DFT results

LDA run on Y-Au-Zn-Hg compound Y2Au2Zn2Hg in C2/m (remark: doubtful: it includes the strain energy of another functional's geometry) finished: mixing energy relative to Y2Au2Zn3 and Y2Au2Hg3 in the C2/m structure = -19.00 meV per atom